Simulation summary

[PBEsol] Mg3Zn3W2N8 (space group Pm): low-frequency dielectric constant = 11.1
[r2SCAN+rVV10] GeBiSbS4 (space group R3m): calculated min. direct gap = 0.244 eV
[HSE06] Pb2ZrTiO6 (space group Amm2): calculated min. direct gap = 3.656 eV
[PBEsol] YScO3 (space group P3m1), on the lattice of LaScO3: directionally averaged hole effective mass (harmonic mean) = 1.035 m0